Relaxed structures from a DFT study of Ru on Si's site at the 90° Shockley partial in Si (Fd-3m)

They can include metastable forms and reference structures, such as a clean host or a free molecule. Learned potentials proposed many of the starting structures, and made any amorphous part.

The defect in the dipole's cell (RuSi575, charge -1, net moment 1 μB), relaxed in r2SCAN:
576
Lattice="18.8433 -18.9121 -0.0004 21.0148 18.9121 -0.0003 0 0 15.3992" pbc="T T T"
Si 16.434 -13.011 0.036
Si 23.082 -12.989 0.042
Si 18.652 -12.216 0.033
Si 25.255 -12.152 0.037
Si 11.927 -9.866 0.027
Si 7.476 -6.66 0.048
Si 9.707 -5.79 0.044
Si 31.768 -2.699 0.004
Si 30.726 3.324 0.036
Si 30.715 5.758 0.047
Si 32.935 6.643 0.038
Si 26.257 9.053 0.003
Si 28.497 9.851 0.032
Si 15.158 12.185 0.017
Si 21.751 12.211 0.029
Si 17.331 13.015 0.02
Si 23.967 12.998 0.041
Si 21 -16.152 0.091
Si 16.511 -15.375 0.069
Si 9.697 -3.373 0.065
Si 5.063 -2.748 0.101
Si 37.84 -0.399 0.12
Si 35.517 0.367 0.098
Si 35.301 2.735 0.054
Si 8.647 2.899 0.127
Si 4.334 3.569 0.096
Si 17.221 15.37 0.052
Si 23.866 15.358 0.079
Si 19.401 16.168 0.068
Si 2.469 0.401 0.176
Si 4.729 -0.393 0.252
Si 9.092 0.62 0.529
Si 31.028 -0.459 0.699
Si 11.363 0.629 1.424
Si 28.871 -0.645 1.616
Si 15.75 -0.397 1.696
Si 26.398 -3.62 1.833
Si 13.151 -3.476 1.824
Si 19.905 -3.543 1.837
Si 28.599 -2.944 1.818
Si 15.453 -2.743 1.823
Si 22.141 -2.737 1.833
Si 22.398 -0.385 1.792
Si 18.014 0.391 1.763
Si 24.646 0.411 1.76
Si 18.289 2.741 1.82
Si 11.776 2.912 1.785
Si 20.525 3.546 1.838
Si 13.991 3.597 1.805
Si 14.053 5.937 1.843
Si 21.938 -9.854 1.918
Si 15.291 -9.845 1.925
Si 28.523 -9.789 1.868
Si 17.523 -9.059 1.915
Si 24.133 -9.049 1.911
Si 30.741 -6.774 1.863
Si 17.56 -6.696 1.877
Si 24.15 -6.71 1.876
Si 13.086 -5.858 1.877
Si 19.794 -5.903 1.872
Si 26.351 -5.947 1.857
Si 32.896 -5.907 1.921
Si 32.824 -3.549 1.937
Si 24.962 2.755 1.852
Si 27.258 3.496 1.865
Si 20.633 5.906 1.87
Si 27.333 5.87 1.903
Si 16.259 6.706 1.864
Si 22.867 6.697 1.883
Si 9.686 6.806 1.861
Si 16.278 9.052 1.895
Si 22.9 9.06 1.915
Si 11.907 9.82 1.866
Si 25.132 9.846 1.93
Si 18.475 9.858 1.908
Si 18.434 12.214 1.938
Si 17.668 -16.151 1.997
Si 19.87 -15.359 2.004
Si 13.082 -13.025 1.969
Si 19.773 -13.003 1.963
Si 15.308 -12.217 1.958
Si 21.971 -12.207 1.96
Si 10.814 -9.034 1.953
Si 10.828 -6.627 1.957
Si 6.319 -5.888 1.977
Si 6.245 -3.515 2.011
Si 34.981 -2.743 1.997
Si 8.467 -2.649 2.025
Si 38.95 0.397 2.044
Si 31.933 2.676 2.03
Si 5.436 2.77 2.03
Si 34.163 3.515 1.993
Si 7.565 3.664 2.038
Si 7.508 5.996 1.967
Si 29.597 6.618 1.957
Si 29.609 9.025 1.959
Si 25.107 12.217 1.96
Si 20.633 13.007 1.954
Si 20.522 15.364 1.988
Si 22.721 16.153 2.005
Si 1.368 -0.402 2.075
Si 34.567 -0.404 2.124
Si 5.806 0.423 2.196
Si 8.086 -0.311 2.386
Si 32.297 0.35 2.431
Si 12.379 -0.304 3.421
Si 27.969 0.326 3.567
Si 14.676 0.405 3.599
Si 12.028 -2.647 3.741
Si 19.081 -0.4 3.705
Si 25.703 -0.397 3.671
Si 21.332 0.408 3.722
Si 14.999 2.75 3.723
Si 17.224 3.535 3.749
Si 10.772 3.761 3.735
Si 18.635 -9.846 3.846
Si 25.224 -9.826 3.84
Si 14.168 -9.052 3.847
Si 20.85 -9.052 3.839
Si 27.421 -9.049 3.797
Si 14.199 -6.671 3.808
Si 20.882 -6.694 3.804
Si 27.424 -6.73 3.784
Si 29.643 -6.05 3.781
Si 16.454 -5.904 3.798
Si 23.095 -5.891 3.798
Si 29.642 -3.746 3.756
Si 16.556 -3.541 3.755
Si 23.195 -3.534 3.768
Si 18.818 -2.753 3.76
Si 25.414 -2.748 3.752
Si 28.381 2.668 3.782
Si 21.606 2.76 3.767
Si 23.865 3.551 3.779
Si 17.326 5.891 3.781
Si 23.969 5.913 3.811
Si 10.779 6.067 3.774
Si 12.999 6.744 3.772
Si 19.541 6.696 3.798
Si 26.223 6.683 3.828
Si 13.002 9.065 3.79
Si 19.572 9.056 3.827
Si 21.788 9.849 3.843
Si 15.191 9.86 3.813
Si 15.154 12.203 3.838
Si 20.997 -16.154 3.935
Si 16.545 -15.353 3.923
Si 16.449 -12.993 3.888
Si 23.078 -12.994 3.89
Si 18.665 -12.206 3.884
Si 25.251 -12.16 3.886
Si 11.928 -9.854 3.879
Si 7.475 -6.656 3.898
Si 9.707 -5.789 3.894
Si 9.697 -3.372 3.914
Si 31.766 -2.858 3.922
Si 5.066 -2.748 3.945
Si 35.345 2.761 3.929
Si 30.719 3.384 3.928
Si 4.332 3.566 3.943
Si 30.709 5.797 3.904
Si 32.944 6.659 3.893
Si 26.254 9.062 3.857
Si 28.495 9.857 3.882
Si 21.754 12.21 3.872
Si 17.338 13.008 3.869
Si 23.969 12.998 3.888
Si 17.236 15.36 3.912
Si 23.869 15.359 3.922
Si 19.413 16.164 3.923
Si 37.921 -0.393 3.999
Si 2.467 0.4 4.003
Si 35.655 0.402 4.03
Si 8.645 2.899 3.976
Si 4.729 -0.393 4.087
Si 31.307 -0.596 4.404
Si 9.089 0.62 4.379
Si 11.359 0.629 5.273
Si 29.062 -0.61 5.368
Si 15.752 -0.396 5.553
Si 22.409 -0.385 5.647
Si 18.018 0.393 5.628
Si 24.664 0.407 5.618
Si 11.774 2.912 5.634
Si 28.52 -9.797 5.719
Si 30.739 -6.787 5.713
Si 17.561 -6.693 5.729
Si 24.166 -6.694 5.727
Si 13.088 -5.855 5.729
Si 19.794 -5.901 5.726
Si 26.371 -5.925 5.707
Si 26.433 -3.587 5.68
Si 13.153 -3.474 5.675
Si 19.902 -3.542 5.692
Si 28.647 -2.9 5.663
Si 15.455 -2.742 5.676
Si 22.137 -2.736 5.691
Si 18.287 2.744 5.676
Si 24.97 2.754 5.699
Si 20.524 3.547 5.696
Si 27.271 3.492 5.713
Si 13.989 3.598 5.655
Si 14.051 5.939 5.694
Si 20.632 5.907 5.723
Si 16.259 6.705 5.704
Si 22.865 6.699 5.74
Si 9.683 6.799 5.712
Si 16.281 9.049 5.728
Si 11.904 9.81 5.716
Si 13.088 -13.017 5.823
Si 19.785 -12.994 5.814
Si 15.316 -12.212 5.81
Si 21.982 -12.199 5.81
Si 15.294 -9.841 5.777
Si 21.947 -9.845 5.769
Si 17.526 -9.056 5.767
Si 10.815 -9.025 5.807
Si 24.142 -9.038 5.762
Si 10.829 -6.621 5.808
Si 32.919 -5.978 5.785
Si 6.317 -5.886 5.828
Si 32.859 -3.647 5.821
Si 34.99 -2.759 5.849
Si 27.336 5.87 5.75
Si 7.504 5.992 5.818
Si 29.595 6.637 5.816
Si 29.609 9.038 5.811
Si 22.898 9.063 5.768
Si 25.13 9.849 5.785
Si 18.479 9.85 5.754
Si 18.445 12.204 5.783
Si 25.104 12.22 5.813
Si 20.642 13 5.801
Si 20.541 15.356 5.835
Si 17.693 -16.14 5.853
Si 19.889 -15.349 5.856
Si 6.242 -3.513 5.862
Si 8.464 -2.649 5.874
Si 1.419 -0.4 5.926
Si 39.035 0.414 5.9
Si 31.956 2.659 5.882
Si 5.43 2.768 5.88
Si 34.179 3.523 5.851
Si 7.561 3.66 5.888
Si 22.736 16.151 5.854
Si 34.621 -0.411 5.998
Si 5.793 0.42 6.045
Si 8.077 -0.311 6.234
Si 32.341 0.32 6.236
Si 12.373 -0.304 7.27
Si 28.082 0.321 7.377
Si 14.668 0.406 7.448
Si 25.784 -0.391 7.503
Si 27.423 -9.047 7.647
Si 27.429 -6.727 7.634
Si 29.648 -6.05 7.63
Si 23.106 -5.882 7.649
Si 29.656 -3.746 7.604
Si 16.559 -3.538 7.609
Si 23.214 -3.525 7.617
Si 18.823 -2.75 7.616
Si 25.438 -2.734 7.6
Si 12.025 -2.647 7.591
Si 19.103 -0.399 7.565
Si 21.369 0.405 7.591
Si 28.406 2.67 7.626
Si 14.996 2.751 7.573
Si 21.616 2.758 7.619
Si 17.218 3.543 7.599
Si 23.878 3.543 7.634
Si 10.77 3.759 7.585
Si 17.321 5.901 7.632
Si 10.777 6.065 7.626
Si 12.995 6.745 7.625
Si 19.538 6.698 7.649
Si 13 9.067 7.646
Si 16.459 -12.986 7.74
Si 23.079 -12.992 7.743
Si 18.673 -12.2 7.735
Si 25.253 -12.158 7.738
Si 11.932 -9.848 7.731
Si 18.641 -9.84 7.697
Si 25.226 -9.823 7.692
Si 14.171 -9.048 7.699
Si 20.856 -9.046 7.691
Si 7.474 -6.655 7.75
Si 14.202 -6.667 7.659
Si 20.891 -6.687 7.654
Si 16.457 -5.901 7.65
Si 9.705 -5.788 7.745
Si 30.72 5.806 7.75
Si 23.974 5.907 7.663
Si 26.229 6.674 7.682
Si 32.954 6.666 7.747
Si 19.57 9.056 7.679
Si 26.255 9.056 7.708
Si 15.206 9.817 7.663
Si 21.785 9.851 7.695
Si 28.495 9.858 7.737
Si 15.187 12.143 7.687
Si 21.752 12.211 7.727
Si 17.354 12.991 7.714
Si 23.968 12.999 7.742
Si 17.264 15.341 7.75
Si 21 -16.152 7.793
Si 16.56 -15.346 7.776
Si 9.694 -3.371 7.765
Si 31.796 -2.907 7.769
Si 5.065 -2.748 7.8
Si 37.995 -0.394 7.83
Si 35.767 0.415 7.846
Si 35.367 2.765 7.782
Si 8.643 2.898 7.826
Si 30.737 3.395 7.771
Si 4.334 3.567 7.796
Si 23.868 15.359 7.779
Si 19.436 16.157 7.765
Si 4.731 -0.392 7.95
Si 2.471 0.401 7.874
Si 31.354 -0.64 8.201
Si 9.084 0.619 8.229
Si 11.355 0.628 9.123
Si 29.14 -0.594 9.232
Si 15.745 -0.396 9.398
Si 26.455 -3.573 9.53
Si 13.149 -3.475 9.525
Si 19.92 -3.536 9.543
Si 28.67 -2.875 9.508
Si 15.45 -2.742 9.524
Si 22.162 -2.731 9.545
Si 22.485 -0.386 9.507
Si 18.008 0.397 9.468
Si 24.783 0.392 9.495
Si 18.286 2.747 9.522
Si 11.772 2.91 9.484
Si 20.524 3.55 9.543
Si 13.987 3.597 9.505
Si 14.05 5.936 9.544
Si 15.3 -9.836 9.628
Si 21.95 -9.842 9.621
Si 28.521 -9.791 9.571
Si 17.531 -9.052 9.618
Si 24.146 -9.031 9.613
Si 30.739 -6.768 9.571
Si 17.568 -6.689 9.58
Si 24.176 -6.686 9.577
Si 32.944 -6.033 9.617
Si 13.085 -5.856 9.58
Si 19.803 -5.896 9.577
Si 26.382 -5.912 9.556
Si 32.917 -3.722 9.626
Si 24.995 2.746 9.552
Si 27.292 3.472 9.57
Si 20.631 5.909 9.572
Si 27.347 5.855 9.602
Si 16.258 6.704 9.564
Si 22.865 6.699 9.588
Si 9.684 6.803 9.563
Si 16.281 9.047 9.597
Si 22.898 9.063 9.618
Si 11.901 9.824 9.572
Si 18.479 9.849 9.608
Si 25.13 9.847 9.635
Si 18.443 12.202 9.642
Si 17.684 -16.147 9.714
Si 19.883 -15.352 9.711
Si 13.101 -13.011 9.675
Si 19.782 -12.995 9.668
Si 15.324 -12.206 9.662
Si 21.981 -12.197 9.663
Si 10.815 -9.029 9.658
Si 10.827 -6.623 9.659
Si 6.317 -5.886 9.68
Si 6.242 -3.513 9.714
Si 35.023 -2.778 9.677
Si 8.464 -2.649 9.726
Si 31.976 2.694 9.723
Si 5.434 2.77 9.733
Si 34.198 3.531 9.706
Si 7.563 3.662 9.739
Si 7.506 5.995 9.669
Si 29.603 6.622 9.673
Si 29.611 9.028 9.662
Si 25.104 12.218 9.664
Si 20.639 13.002 9.657
Si 20.534 15.358 9.696
Si 22.729 16.152 9.711
Si 1.401 -0.399 9.796
Si 34.764 -0.414 9.784
Si 39.005 0.404 9.787
Si 5.798 0.422 9.902
Si 32.543 0.378 9.871
Si 8.08 -0.311 10.088
Si 12.373 -0.304 11.12
Si 14.668 0.406 11.296
Si 12.025 -2.647 11.441
Si 19.093 -0.399 11.395
Si 25.928 -0.405 11.399
Si 28.322 0.28 11.373
Si 21.353 0.406 11.407
Si 14.996 2.75 11.422
Si 10.771 3.759 11.435
Si 18.639 -9.846 11.548
Si 25.236 -9.81 11.542
Si 14.168 -9.053 11.549
Si 20.856 -9.047 11.541
Si 27.433 -9.025 11.498
Si 14.2 -6.671 11.509
Si 20.898 -6.687 11.505
Si 27.449 -6.697 11.486
Si 29.663 -5.983 11.488
Si 16.454 -5.904 11.498
Si 23.116 -5.878 11.501
Si 29.674 -3.656 11.478
Si 16.556 -3.54 11.454
Si 23.238 -3.521 11.471
Si 31.871 -2.935 11.532
Si 18.819 -2.75 11.457
Si 25.472 -2.729 11.463
Si 28.447 2.654 11.479
Si 21.617 2.758 11.462
Si 17.219 3.54 11.45
Si 23.881 3.543 11.475
Si 17.323 5.898 11.487
Si 23.975 5.907 11.508
Si 10.778 6.065 11.475
Si 12.996 6.744 11.474
Si 19.538 6.699 11.5
Si 26.231 6.67 11.527
Si 13 9.066 11.494
Si 19.57 9.057 11.533
Si 15.199 9.835 11.529
Si 21.785 9.85 11.546
Si 21.001 -16.151 11.644
Si 16.532 -15.363 11.631
Si 16.446 -13.002 11.594
Si 23.084 -12.986 11.594
Si 18.663 -12.207 11.588
Si 25.257 -12.148 11.588
Si 11.931 -9.856 11.58
Si 7.474 -6.658 11.599
Si 9.705 -5.789 11.595
Si 9.695 -3.372 11.615
Si 4.335 3.571 11.647
Si 30.732 5.773 11.6
Si 32.949 6.657 11.597
Si 26.257 9.052 11.555
Si 28.496 9.854 11.585
Si 15.17 12.167 11.57
Si 21.751 12.21 11.579
Si 17.344 12.995 11.57
Si 23.967 12.998 11.593
Si 17.241 15.342 11.618
Si 23.867 15.359 11.631
Si 19.415 16.158 11.626
Si 5.064 -2.748 11.652
Si 37.921 -0.399 11.717
Si 2.47 0.402 11.731
Si 35.335 2.732 11.654
Si 8.644 2.898 11.677
Si 30.76 3.354 11.663
Si 4.73 -0.392 11.803
Si 35.654 0.368 11.79
Si 31.948 -0.632 11.86
Si 9.086 0.619 12.08
Si 11.358 0.628 12.974
Si 15.749 -0.397 13.245
Si 22.436 -0.387 13.32
Si 18.013 0.394 13.312
Si 24.708 0.393 13.278
Si 11.774 2.911 13.334
Si 28.519 -9.794 13.418
Si 30.73 -6.776 13.414
Si 17.557 -6.703 13.427
Si 24.196 -6.667 13.428
Si 13.085 -5.857 13.428
Si 19.791 -5.906 13.421
Si 26.408 -5.874 13.41
Si 13.151 -3.476 13.373
Si 19.907 -3.544 13.384
Si 26.523 -3.523 13.39
Si 15.452 -2.742 13.372
Si 22.145 -2.736 13.381
Si 28.744 -2.749 13.407
Si 29.433 -0.447 13.385
Si 18.288 2.744 13.371
Si 24.991 2.742 13.391
Si 20.525 3.548 13.388
Si 27.295 3.466 13.41
Si 13.989 3.597 13.355
Si 27.347 5.849 13.446
Si 14.051 5.937 13.394
Si 20.632 5.908 13.421
Si 16.257 6.706 13.416
Si 22.866 6.698 13.434
Si 9.683 6.802 13.411
Si 11.898 9.819 13.415
Si 13.049 -13.09 13.519
Si 19.783 -12.994 13.517
Si 15.28 -12.25 13.509
Si 21.983 -12.193 13.512
Si 15.279 -9.868 13.476
Si 21.957 -9.835 13.47
Si 17.513 -9.071 13.466
Si 10.814 -9.031 13.506
Si 24.156 -9.018 13.462
Si 10.828 -6.626 13.507
Si 32.905 -5.973 13.497
Si 6.318 -5.888 13.529
Si 32.856 -3.641 13.526
Si 34.976 -2.733 13.526
Si 34.057 3.424 13.539
Si 7.506 5.994 13.518
Si 29.606 6.615 13.513
Si 29.611 9.022 13.508
Si 16.279 9.051 13.452
Si 22.898 9.062 13.467
Si 25.131 9.846 13.482
Si 18.476 9.855 13.461
Si 18.436 12.209 13.497
Si 25.105 12.217 13.512
Si 20.635 13.002 13.508
Si 20.526 15.358 13.546
Si 17.681 -16.148 13.559
Si 19.88 -15.352 13.56
Si 6.243 -3.515 13.564
Si 8.464 -2.649 13.576
Si 1.393 -0.402 13.647
Si 34.306 -0.435 13.591
Si 38.993 0.402 13.634
Si 31.866 2.339 13.583
Si 5.434 2.769 13.582
Si 7.563 3.662 13.589
Si 22.724 16.151 13.561
Si 5.799 0.421 13.752
Si 8.082 -0.311 13.939
Ru 31.856 0 13.985
Si 12.377 -0.305 14.969
Si 27.966 0.321 15.113
Si 14.672 0.405 15.144
Si 19.092 -0.402 15.243
Si 25.704 -0.397 15.221
Si 27.429 -9.033 15.345
Si 20.884 -6.696 15.35
Si 27.441 -6.709 15.334
Si 29.66 -6.017 15.335
Si 16.453 -5.906 15.346
Si 23.099 -5.89 15.344
Si 29.684 -3.707 15.313
Si 16.556 -3.542 15.303
Si 23.207 -3.535 15.308
Si 18.819 -2.753 15.305
Si 25.427 -2.743 15.295
Si 12.027 -2.647 15.29
Si 21.351 0.405 15.252
Si 14.998 2.749 15.271
Si 21.614 2.757 15.309
Si 17.221 3.538 15.299
Si 23.877 3.542 15.317
Si 10.773 3.761 15.285
Si 17.324 5.896 15.335
Si 10.779 6.067 15.324
Si 12.997 6.747 15.322
Si 19.54 6.698 15.349
Si 12.999 9.068 15.34
Si 18.631 -9.853 15.394
Si 25.232 -9.816 15.39
Si 14.164 -9.058 15.395
Si 20.847 -9.055 15.387
Si 14.198 -6.675 15.356
Si 28.382 2.653 15.358
Si 23.975 5.906 15.354
Si 26.23 6.672 15.37
Si 19.57 9.057 15.381
Si 15.194 9.848 15.379
Si 21.786 9.85 15.395
